Calculated properties

Q: What does HSE06 on r2SCAN geometries give for an O atom (bonded to 1 In, 1 Ga and 1 Zn; 3.36 Å from the defect) at interstitial H (charge -1; as a hydroxyl; nearest metals Ga at 2.4 Å, In at 2.7 Å, Ga at 2.7 Å, In at 2.9 Å and Ga at 3.2 Å) in melt-quenched amorphous InGaZnO4 (quench rate 3 K/ps) (remark: such values missed their lab check; a learned potential made the glass; it may ionize in a larger cell; metals trap two of the electrons, and in HSE06 such forms are almost never as stable as charge +1)?
A: The oxygen-17 quadrupolar coupling C_Q is 5.41 MHz.